Within PBEsol, Cs3TlF4 in R3m is found to have an electron band mass of 0.61 m_0. PdPbBr6 in R-3m was studied in r2SCAN (remark: doubtful), where its electron band mass equals 0.23 m_0. Within PBEsol+U, Pb3ZnS3Te in R3m is found to have an electron band mass of 0.39 m_0. Within r2SCAN, ordered In0.4Ga0.2Al0.4Sb in Imm2 is found to have an electron band mass of 0.06 m_0. Within optPBE-vdW, ordered Ga0.5Al0.5Te0.125Se0.875 in P3m1 is found to have an electron band mass of 0.15 m_0. Within rVV10, BiSbSSe2 in Cm (remark: doubtful: the gap is so narrow that the bands may be inverted) is found to have an electron band mass of 0.18 m_0. Within PBEsol, BaLa2HfO6 in R3 is found to have an electron band mass of 0.55 m_0. Within vdW-DF2, La4SeS3F4 in Fmm2 is found to have an electron band mass of 0.54 m_0.